rev-vdW-DF2 predicts that bond cleavage in AlH(CH3)2* yielding Al(CH3)2* and H* on the Al/Sc-terminated (111) facet of Al3Sc decorated with Sc adatoms at 10.3 nm⁻² (1.16 nm² surface supercell) has a d(Al–H) at the transition state for the bond being cleaved of 2.15 Å, an abs(ν_imag) at the TS, rigid slab of 319 cm^-1, a net QTAIM charge on the adsorbate in the transition state of -1.93 e and a ΔE_ZPE‡ for the forward reaction of -0.10 eV.

r²SCAN predicts that an O atom (bonded to 2 In and 1 Ga; 3.28 Å from the defect) at an O vacancy with one H 3.0 Å away (charge -1; as H on metal; the missing O was bonded to 1 In, 1 Ga and 1 Zn; the metals nearest to the vacant site are Zn at 1.6 Å, In at 2.0 Å, Ga at 2.5 Å, Zn at 3.1 Å and Zn at 3.5 Å) in amorphous InGaZnO4 quenched at 270 K/ps (remark: not checked against measurements; a learned potential made the glass; it may ionize in a larger cell; metals trap two of the electrons, and in HSE06 such forms are almost never as stable as charge +1; includes a lasting rearrangement of the glass; without the cell's charged background, about 0.2 eV higher per unit of positive charge; with the core hole its sign may differ) has an initial-state O 1s core-level binding energy shift relative to the O average in the defect-free film of 0.10 eV and a defect-induced initial-state shift in the O 1s binding energy of the same atom of 0.30 eV.